DFT results

| crystal | symmetry | case | theory | remark | result |
|---|---|---|---|---|---|
| CoSi | P213 | free-standing 0.76 nm thick (111) film, 12 atomic layers, unlike faces with the top one Co-terminated and cut 0.71 Å above the next Si layer, with 3 F atoms/nm² adsorbed in an ordered layer on the top face | PBEsol on rescaled r2SCAN geometries | not checked against measurements | surface binding energy per adsorbed F atom with respect to ½ F₂ (negative if favourable, not ZPE-corrected) -3.56 eV |
| Si dangling bond back-bonded to two C and one O near the SiO₂/3C-SiC(001) interface | - | 0.8 Å into the 3C-SiC from interface 2 | DFT-HSE06 | one site in one model; one charge is only metastable; this method failed its lab check | vertical level above valence band of 3C-SiC (charge -1 to 0) 1.72 eV; E_relax after vertical transition (-1 → 0) 1.22 eV; 1D configuration coordinate offset ΔQ, charge states 0/-1 4.1 amu^½ Å |
| isolated Sn impurity on an outermost-layer site of the (100) surface of ferromagnetic Ni | - | - | rev-vdW-DF2 | this method missed its lab check on pure metals | ΔE_sub for Sn replacing Ni, bulk α-Sn and ferromagnetic solid Ni references -1.82 eV; segregation energy E_seg with respect to the same type of site at a depth of 5.2 Å (negative if this site is favoured) -1.69 eV |
| OH-terminated amorphous InGaZnO₄ (6.9 OH nm⁻²) | - | band of the O-H stretch of OH bonded to Ga (one mode per cell) at the reacting site before the step O-H* + O-SiMe2(NMe2)* → (O)2SiMe2* + HNMe2 (earlier: SiMe2(NMe2)2 binds at O-H and loses NMe2 as HNMe2), 1.2 nm² per periodic cell | rev-vdW-DF2 | one small patch, and a learned potential made the glass | ⟨d⟩ of the stretching bonds 0.974 Å |
| amorphous In-Ga-Zn-O (In:Ga:Zn = 4:1:1) | - | In atom (bonded to 6 O; 3.21 Å from the defect) at interstitial H (charge -1; as a hydroxyl; nearest metals In at 2.6 Å, In at 2.7 Å, In at 2.8 Å, Zn at 3.2 Å and In at 3.2 Å) | HSE06 on r2SCAN geometries | such values missed their lab check, which had only other elements; a learned potential made the glass; it may ionize in a larger cell; metals trap two of the electrons, and in HSE06 such forms are almost never as stable as charge +1 | ¹¹⁵In quadrupolar coupling constant C_Q 151 MHz |
| tetragonal SnO₂ | P4₂/mnm, no. 136 | rutile-type, pulled along [110] with all other stress components at zero | HSE06 on r2SCAN geometries | the same calculation in r2SCAN missed its lab check; in r2SCAN an instability sets in before the peak | ideal tensile strength estimated at the r2SCAN peak strain 26.1 GPa |
| zinc-blende ZnSe | F-43m | C on Se's site, charge -2, no free-carrier scattering | PBEsol (partly with r2SCAN force constants) + T-matrix and Boltzmann transport | the same calculation in r2SCAN missed its lab check on dopants that give free carriers; the defect's scattering is probably a little low | lattice contribution to the thermal conductivity at 300 K with 1 × 10¹⁷ defects per cm³ 18.1 W m-1 K-1; lattice thermal conductivity κ_L (300 K, 1e18 defects/cm³) 18.1 W m-1 K-1; lattice heat conductivity for 1 × 10¹⁹ defects per cubic centimeter at 300 K 17.5 W m-1 K-1; lattice thermal conductivity at 300 K for a defect concentration of 1 × 10²⁰ cm⁻³ 14.4 W m-1 K-1; κ_ph (T = 300 K, n_def = 1 × 10²¹ cm⁻³) 7.64 W m-1 K-1 |
| product-side complex on the gas-phase ligand-exchange pathway from WF₆ + Ga(CH₃)₃ to W(CH₃)F₅ + Ga(CH₃)₂F | - | spin multiplicity 1 | PW6B95-D3(BJ)//ωB97X-D3(BJ) | not checked against measurements | 298 K enthalpy referenced to the isolated reactants -75.2 kJ mol⁻¹ |